Calculated properties

According to r2SCAN+U, CaVO3 (P-1) has a magnetic moment of 0.00 μB per atom.
According to r2SCAN with HSE06 band edges, a Be interstitial (Be$_{\mathrm{i}}$) in beryllium oxide (BeO) (P4$_{2}$/mnm, #136) (remark: further charges may be stable) has a unpaired electrons (charge +2) of 0.00, a unpaired electrons (charge +1) of 1, a unpaired electrons (charge 0) of 0.00, a unpaired electrons (charge -2) of 0.00, a unpaired electrons (charge -3) of 1 and a unpaired electrons (charge -4) of 0.00.